Computed values

CaNi2(P2O7)2 (P1) was studied in r2SCAN+U, where its distance to the convex hull equals 109 meV atom⁻¹ and its ρ_calc equals 3.38 g/cc. Within r2SCAN+rVV10, antimony-121 Mössbauer spectra of Ba4SbN (C2/c) is found to have a Sb isomer shift relative to InSb of 1.04 mm/s. Within r2SCAN meta-GGA, Ca5Ag2Sn5 (C2/m) is found to have an unscreened intraband plasma energy of 3.54 eV, a minimum principal-axis bare plasma energy ħω_p,min of 3.45 eV, a lowest plasmon energy of 12.01 eV, an absorptance averaged over the solar spectrum in the opaque limit of 49 %, a visible transmittance T_vis at a film thickness of 10 nm of 26 % and an energy width ΔE of the hyperbolic window of 0.00 eV. KBa2Al2F11 (I4/mmm) was studied in r2SCAN meta-GGA, where its principal EFG component Vzz at the K site equals -0.46 ×10²¹ V/m², its ηQ(K) equals 0.00, its modulus of the potassium nuclear quadrupole coupling e²Qq/h equals 0.673 MHz, its highest nuclear quadrupole resonance frequency of potassium equals 0.337 MHz, its principal EFG component Vzz at the Ba site equals -3.53 ×10²¹ V/m² and its ηQ(Ba) equals 0.00. Within r2SCAN meta-GGA, Fe2Rh5Ga (Pbam) is found to have a Rh–Ga nearest-neighbor distance of 2.51 angstrom and a Fe–Rh nearest-neighbor distance of 2.57 angstrom. Within HSE06 hybrid DFT, Ta2NiTe6 (C2/m) is found to have a calculated fundamental gap including spin–orbit effects of 0.00 eV. Y4SnPSe2 (P2/m) was studied in r2SCAN+rVV10, where its Bader volume averaged over Y sites equals 16.1 Å^3, its Bader volume averaged over Sn sites equals 38.3 Å^3, its Bader volume averaged over P sites equals 32.3 Å^3 and its Bader volume averaged over Se sites equals 33.0 Å^3. Within r2SCAN meta-GGA, BaIn2Ge2 (P-3m1) is found to have an imaginary part of the interband dielectric function at 3 eV of 20 and an imaginary part of the interband dielectric function at 5 eV of 7.2. Within r2SCAN meta-GGA, Fe3Pt13 (Amm2) (remark: metallic, and in good metals electrons carry most of the heat) is found to have a K/G of 3.50, a longitudinal speed of sound of 4.24 km/s, a transverse speed of sound of 1.93 km/s, a vm of 2.17 km/s, a Debye temperature of 263 K and a κ_min of 0.74 W m-1 K-1. Within r2SCAN meta-GGA, huttonite (ThSiO4) is found to have a 2p orbital population per O atom (occupied states) of 4.9 and a centroid of the occupied O 2p PDOS (E_VBM = 0) of -2.25 eV. Within r2SCAN meta-GGA, Hf2IrCu (P4/mmm) is found to have an abs. cross section per particle volume (small sphere in water, 400–700 nm) of 18 μm²/μm³ and an abs. cross section per particle volume (small sphere in water, 700–1350 nm) of 5.0 μm²/μm³. Within r2SCAN meta-GGA, SrPt5Ga3 (Cmcm) is found to have a principal EFG component Vzz at the Sr site of 0.45 ×10²¹ V/m², a ηQ(Sr) of 0.89, a modulus of the strontium nuclear quadrupole coupling e²Qq/h of 3.35 MHz and a highest nuclear quadrupole resonance frequency of strontium of 0.520 MHz. Y2MgAl2 (Cmmm) was studied in r2SCAN meta-GGA, where its principal EFG component Vzz at the Al site equals 1.99 ×10²¹ V/m², its ηQ(Al) equals 0.30, its modulus of the aluminum nuclear quadrupole coupling e²Qq/h equals 7.04 MHz and its highest nuclear quadrupole resonance frequency of aluminum equals 2.08 MHz. Within r2SCAN meta-GGA, Sn3(PO4)2 (C2/c) is found to have an E(VB) − E(VB−1) of 0.00 eV. CsRbCO3 (C2/c) was studied in r2SCAN meta-GGA, where its electron mass 8° off the c-axis equals 0.37 mₑ and its effective electron mass m*e (⊥ to that direction) equals 0.61 mₑ. Within r2SCAN meta-GGA, La3Co2(CN)2N (I4/mmm) is found to have a 5d orbital population per La atom (occupied states) of 1.6, an occupied La 5d band center relative to the Fermi level of -3.11 eV, a 4f orbital population per La atom (occupied states) of 0.2, an occupied La 4f band center relative to the Fermi level of -2.48 eV, a 3d orbital population per Co atom (occupied states) of 7.8 and an occupied Co 3d band center relative to the Fermi level of -2.01 eV. Within r2SCAN meta-GGA, Y3NiGa3Sn2 (P-62m) is found to have an E_form of -0.67 eV per atom. GaVF6 (R-3) was studied in r2SCAN+U, where its compression modulus equals 37 GPa. Within r2SCAN meta-GGA, Ni7ZnAs2 (I4/mmm) is found to have a mean atomic volume of 12.3 Å³ per atom. Within r2SCAN meta-GGA, Rb2Pa(IO3)6 (R-3) is found to have an electron effective mass mn* (density of states) of 1.1 mₑ, an effective density of states for electrons at T = 300 K of 2.9e+19 cm⁻³, a splitting between the lowest CB and the next like-spin CB of 0.25 eV, an energy offset to the CBM of the other spin channel of 0.01 eV, a hole DOS mass mdh of 15 mₑ and an effective density of states at the valence band edge at 300 K of 1.5e+21 cm⁻³. Mo2O2(PO4)(P2O7) (P-1) was studied in r2SCAN+U, where its effective density of states at the valence band edge at 300 K equals 2.7e+20 cm⁻³, its ΔE to next VB (same spin) equals 0.05 eV and its energy spacing ΔE between the α- and β-spin valence-band tops equals 1.41 eV. Within r2SCAN+rVV10 shifted to the HSE06 gap, PuCl6 (R-3) is found to have an ordinary refractive index at 589 nm of 2.97 and a refractive index at 589 nm for light polarized along c of 2.91. Within r2SCAN+rVV10, C12H24Al2F12N24Zn3 (R-3) is found to have a 3d orbital population per Zn atom (occupied states) of 10, a centroid of the occupied Zn 3d PDOS (E_VBM = 0) of -4.64 eV, a 3p orbital population per Al atom (occupied states) of 0.5, a centroid of the occupied Al 3p PDOS (E_VBM = 0) of -4.88 eV, a 2p orbital population per C atom (occupied states) of 2.2 and a centroid of the occupied C 2p PDOS (E_VBM = 0) of -6.27 eV. Pu4Sb2AsN2 (C2/m) was studied in r2SCAN meta-GGA, where its Drude plasma frequency equals 0.94 eV, its rms band velocity at the Fermi level equals 1.16 ×10⁵ m/s, its λ × ρ0 equals 69.5 ×10⁻¹⁶ Ω m², its ħω_p,min equals 0.32 eV, its maximum Drude plasma frequency equals 1.38 eV and its ρλ along the most favorable axis equals 33.0 ×10⁻¹⁶ Ω m².